DFT-HSE06 run on hexagonal Ti6PtTe2 [No. 189], neutral platinum-on-tellurium antisite defect (Pt_Te), 27 atoms per supercell finished: DOS near E_F (about ±0.4 eV) = 0.586 states/eV per atom
WC run on monoclinic B3NPAs [No. 8], neutral nitrogen-on-arsenic antisite defect (N_As), 24 atoms per supercell finished: DOS near E_F (about ±0.4 eV) = 0.082 states/eV per atom
r2SCAN+rVV10 run on rhombohedral MnFe3Ni3 [No. 160], platinum incorporated on the nickel sublattice (Pt_Ni) (site 1 of 3), dopant: Pt, 16.7% finished: DOS near E_F (about ±0.4 eV) = 0.860 states/eV per atom, degree of spin polarisation around E_F = -62.32 %, net spin magnetization integrated over the cell = 28.2 Bohr magnetons, highest spin moment of any atom = 3.447 Bohr magnetons
SG4 run on tetragonal Ti2Rh8ZnIn3Ga2 [No. 139] finished: DOS near E_F (about ±0.4 eV) = 0.482 states/eV per atom
DFT-PBEsol run on monoclinic Ti3Co3Pt2Al2 [No. 12] finished: DOS near E_F (about ±0.4 eV) = 0.847 states/eV per atom, degree of spin polarisation around E_F = 5.58 %, highest spin moment of any atom = 1.088 Bohr magnetons
HSE12s run on tetragonal LaScGa6 [No. 123] finished: DOS near E_F (about ±0.4 eV) = 0.372 states/eV per atom
DFT-HSE06 run on Au8Ga3Sn2 [C2/m] finished: DOS near E_F (about ±0.4 eV) = 0.261 states/eV per atom
DFT-PBEsol run on tetragonal ZrTi2Nb2N5 [No. 107] finished: DOS near E_F (about ±0.4 eV) = 0.397 states/eV per atom
rev-vdW-DF2 run on tetragonal CaRhBi2 [No. 129], lead incorporated on the bismuth sublattice (Pb_Bi) (8-fold site), site fraction 1/16 finished: DOS near E_F (about ±0.4 eV) = 0.593 states/eV per atom
DFT-r2SCAN run on hexagonal Mn6IrCo [No. 187], neutral cobalt-on-manganese antisite defect (Co_Mn) (site 2 of 2), 24 atoms per supercell finished: DOS near E_F (about ±0.4 eV) = 1.021 states/eV per atom
r2SCAN+SOC run on trigonal HgBiAs [No. 156] finished: DOS near E_F (about ±0.4 eV) = 0.260 states/eV per atom
HISS run on rhombohedral Mg2FeCo3 [No. 166], nickel incorporated on the cobalt sublattice (Ni_Co), site fraction 1/12 (remark: doubtful: the result may owe much to the strain of another method's geometry) finished: DOS near E_F (about ±0.4 eV) = 0.233 states/eV per atom, degree of spin polarisation around E_F = 5.50 %, net spin magnetization integrated over the cell = 30.17 Bohr magnetons, highest spin moment of any atom = 3.262 Bohr magnetons
r2SCAN+SOC run on Pd5Cu2Sb [Fmmm], Pb substituting for Sb, 1 in 4 finished: DOS near E_F (about ±0.4 eV) = 0.478 states/eV per atom
HSE06+D3(BJ) run on NbWV2S8 [Pmm2], neutral S vacancy (next to 2 Nb and 1 V), 24-atom cell finished: DOS near E_F (about ±0.4 eV) = 0.163 states/eV per atom, degree of spin polarisation around E_F = -42.72 %, net spin magnetization integrated over the cell = 3.999 Bohr magnetons, highest spin moment of any atom = 1.266 Bohr magnetons
BLYP run on hexagonal Na2LiAu3 [No. 194] finished: DOS near E_F (about ±0.4 eV) = 0.253 states/eV per atom
LAK run on cubic Ta3Sn [No. 223] (remark: doubtful: the average over energy may be far from the value at the Fermi level itself, and can even change the other way) finished: DOS near E_F (about ±0.4 eV) = 0.922 states/eV per atom